First-principles data

Q: What does r²SCAN give for In2 Rh1 Ru1 (Fm-3m, no. 225)?
A: The incompressibility is 178 GPa.

Q: What does r²SCAN give for Ca2Ir3PtSi4 (P-4m2)?
A: The incompressibility is 161 GPa.

Task: estimate the r²SCAN result for Ba2 F6 Pt1 (Cmce, no. 64).
Answer: incompressibility 61 GPa

Task: estimate the r²SCAN result for Mg3WIr4 (P4/mmm).
Answer: incompressibility 198 GPa

Task: estimate the r²SCAN result for SrCa12Ag6 (Im-3).
Answer: incompressibility 23 GPa

Q: What does r²SCAN give for Ca3PtGa3Si2 (P-62m)?
A: The incompressibility is 75 GPa.

Task: estimate the r²SCAN result for Ga1 O1 P1 Sr1 (P6<sub>3</sub>mc, no. 186).
Answer: incompressibility 73 GPa

Task: estimate the r²SCAN result for Ag1 B2 O4 (I-42d, no. 122).
Answer: incompressibility 170 GPa

Task: estimate the r²SCAN result for Ge(TeO3)2 (P21/c).
Answer: incompressibility 39 GPa

Q: What does r²SCAN give for La3 Mg2 Zn9 (Immm, no. 71)?
A: The incompressibility is 63 GPa.

Task: estimate the r²SCAN result for Ba2Sr3Si7 (P-62m).
Answer: incompressibility 50 GPa

Q: What does r²SCAN give for Al3 Ir1 Zr2 (R-3m, no. 166)?
A: The incompressibility is 155 GPa.

Q: What does r²SCAN give for ordered Y<sub>3</sub>PSe<sub>0.5</sub>S<sub>1.5</sub> (C2/m, no. 12)?
A: The incompressibility is 91 GPa.

Q: What does r²SCAN give for Co5 Fe2 Si1 (Pbam, no. 55)?
A: The incompressibility is 200 GPa.

Task: estimate the r²SCAN+rVV10 result for C<sub>9</sub>H<sub>24</sub>Ga<sub>2</sub>N<sub>2</sub> (P2/c, no. 13).
Answer: incompressibility 10 GPa

Q: What does r²SCAN give for Co1 Ge1 Mg1 Rh1 (F-43m, no. 216)?
A: The incompressibility is 148 GPa.